Zn2SnO4 (P4122) with Mo on 6.25% of the Sn sites (7.7×10²⁰ cm⁻³) (periodic array of neutral dopants, at the undoped r2SCAN lattice, no spin-orbit coupling) was studied in r2SCAN meta-GGA (remark: not checked against measurements), where its calculated Mo d in-gap level position (majority spin, mean) relative to the valence band maximum equals 1.77 eV, its calculated bottom of the majority-spin Mo d level in the gap, above the valence band edge equals 1.68 eV, its calculated top of the majority-spin Mo d level in the gap above the valence band edge equals 1.86 eV, its filling of the majority-spin Mo d level in the gap equals 100 % and its percentage of the majority-spin Mo d level in the gap residing on Mo equals 73 %.